Calculated properties

bare a-HfO₂, reaction Mo(PhEt)2 → Mo(PhEt)* + PhEt (Mo(PhEt)2 = bis(ethylbenzene)molybdenum), 1.19 nm² supercell by r2SCAN+rVV10 (remark: an unconfirmed saddle; one patch of a glass that a learned potential made) => lower bound on the imaginary frequency of the transition state 66 cm⁻¹, zero-point energy of the transition state less that of the separated reactants 0.02 eV
amorphous SiO2 with 4.1 F per nm², reaction Ru(PhEt)(Et-chd) → Ru(PhEt)* + Et-chd (Ru(PhEt)(Et-chd) = (1-ethyl-1,4-cyclohexadiene)(ethylbenzene)ruthenium), 1.45 nm² cell by r2SCAN+rVV10 (remark: a structure isn't fully relaxed; an unconfirmed saddle; one patch of a glass that a learned potential made; the slab has a lower form) => lower bound on the imaginary frequency of the transition state 163 cm⁻¹, zero-point energy of the transition state less that of the separated reactants -0.04 eV
amorphous Si₃N₄ slab terminated by F (4.3 per nm²) and NH (4.3 per nm²), reaction N-H* + Mo(PhEt)2 → N-Mo(PhEt)(PhEt·H)* (Mo(PhEt)2 = bis(ethylbenzene)molybdenum), 1.16 nm² supercell by r2SCAN+rVV10 (remark: one patch of a glass that a learned potential made; the slab has a lower form) => lower bound on the imaginary frequency of the transition state 1257 cm⁻¹
clean molybdenum (110) surface, reaction C5H9O* + H2 → C5H10O + H* at a full inhibitor layer of pivalic acid (bound by tBuCOOH → C5H9O* + O* + ½ H2; 2.6 per nm²), 1.54 nm² supercell by r2SCAN+rVV10 => lower bound on the imaginary frequency of the transition state 773 cm⁻¹, zero-point energy of the transition state less that of the separated reactants 0.07 eV
amorphous Al2O3 with 7.2 OH per nm², reaction C8H11O2Si* + H2 → C8H12O2Si + H* at a full inhibitor layer of trimethoxy(phenyl)silane (bound by SiPh(OMe)3 + H* → SiC8H11O2* + CH4O; 1.8 per nm²), 1.11 nm² cell by r2SCAN+rVV10 (remark: one patch of a glass that a learned potential made; the slab has a lower form) => lower bound on the imaginary frequency of the transition state 1156 cm⁻¹, zero-point energy of the transition state less that of the separated reactants 0.11 eV
hydroxylated rutile SnO2(110), with 4.7 terminal OH and 4.7 bridging OH per nm², reaction O-H* + Ru(EtCp)2 → O-Ru(EtCp)* + EtCpH (Ru(EtCp)2 = bis(ethylcyclopentadienyl)ruthenium), 1.29 nm² cell by r2SCAN+rVV10 (remark: sensitive to the slab's thickness) => lower bound on the imaginary frequency of the transition state 1161 cm⁻¹, zero-point energy of the transition state less that of the separated reactants -0.17 eV
clean ruthenium (0001) surface, reaction Ru(acac)3 → Ru(acac)2* + acac* (Ru(acac)3 = tris(acetylacetonato)ruthenium), 1.57 nm² supercell by r2SCAN+rVV10 => lower bound on the imaginary frequency of the transition state 81 cm⁻¹
silicon (100) surface, 2×1 dimer reconstruction, with one chlorine atom on each dimer atom, reaction Cl* + HfCp(NMe2)3 → NMe2* + Hf(C5H5)Cl(NMe2)2 (HfCp(NMe2)3 = (cyclopentadienyl)tris(dimethylamido)hafnium), 1.18 nm² supercell by r2SCAN+rVV10 => lower bound on the imaginary frequency of the transition state 75 cm⁻¹, zero-point energy of the transition state less that of the separated reactants 0.06 eV
bare Pt(111), reaction C4H7O* + H2 → butanal + H* at a full inhibitor layer of butanal (bound by butanal → C4H7O* + ½ H2; 5.4 per nm²), 1.67 nm² cell by r2SCAN+rVV10 (remark: an unconfirmed saddle) => lower bound on the imaginary frequency of the transition state 490 cm⁻¹, zero-point energy of the transition state less that of the separated reactants 0.09 eV
OH-covered wurtzite CoO(0001) (5.7 bridging OH/nm²) as a model for the native oxide on Co, reaction C4H9S* + H2 → BuSH + H* at a full inhibitor layer of butanethiol (bound by BuSH + OH* → C4H9S* + H2O; 5.7 per nm²), 1.40 nm² supercell by r2SCAN+rVV10 (remark: an unconfirmed saddle; the reference surface relaxed to a lower form; the surface rearranged as it relaxed) => lower bound on the imaginary frequency of the transition state 306 cm⁻¹, zero-point energy of the transition state less that of the separated reactants 0.13 eV
amorphous WO3 with 4.1 OH per nm² (a model of tungsten's native oxide), carrying the product of O-H* + Mo(cht)(CO)3 → O-Mo(CO)3(cht·H)*, reaction Mo(CO)3(cht·H)* + H2 → Mo(CO)2(cht·H)(H2)* + CO, 1.46 nm² supercell by r2SCAN+rVV10 (remark: one patch of a glass that a learned potential made; the precursor's own reaction is doubtful) => lower bound on the imaginary frequency of the transition state 111 cm⁻¹